Simulation summary

hcp Ti
functional: PBEsol
density of states within about 0.4 eV of the Fermi level: 1.205 states/eV per atom